| formula | symmetry | functional | result |
|---|---|---|---|
| BaAl2GeO6 | R-3 | HSE | density 4.579 g/cm³; mean distance to the nearest neighbour 1.959 Å; lattice constant a 4.908 Å; lattice constant c 18.77 Å; mean distance from the Ge site to its 6 nearest neighbours 1.901 Å |
| HfZr3SiO10 | R3m | r²SCAN | density 6.866 g/cm³; mean distance to the nearest neighbour 2.068 Å; lattice constant a 3.580 Å; lattice constant c 41.86 Å; mean distance from the Si site to its 8 nearest neighbours 2.022 Å |